{"formula": "NaCl", "sg": "Fm-3m, No. 225", "case": "under (111)[11-2] shear, all other stress components relaxed", "xc": "DFT (r2SCAN)", "remark": "this method missed its lab check; in r2SCAN an instability sets in before the peak", "ideal shear strength τ_max (first peak of true stress vs. strain) [GPa]": 5.21, "theoretical strength as a fraction of the shear modulus (τ_th/μ)": 0.267}
{"formula": "Ru", "sg": "Fm-3m", "case": "in shear on (001) along [100], other stresses relaxed", "xc": "DFT (PBEsol)", "remark": "the same calculation in r2SCAN missed its lab check; in r2SCAN an instability sets in before the peak", "ideal shear strength τ_max (first peak of true stress vs. strain) [GPa]": 39.4}
{"formula": "RuSi", "sg": "Pm-3m, No. 221", "case": "constant hydrostatic P = −2 GPa, (110)[001] shear, other σ_ij relaxed, stress and strain referenced to the state under P alone", "xc": "DFT (r2SCAN)", "remark": "not checked against measurements; in r2SCAN an instability sets in before the peak", "ideal shear strength τ_max (first peak of true stress vs. strain) [GPa]": 16.3, "shear strain (engineering) at peak stress [%]": 28}
{"formula": "InAs", "sg": "F-43m, No. 216", "case": "under (001)[110] shear, all other stress components relaxed", "xc": "DFT (PBEsol)", "remark": "the same calculation in r2SCAN missed its lab check", "ideal shear strength τ_max (first peak of true stress vs. strain) [GPa]": 6.89}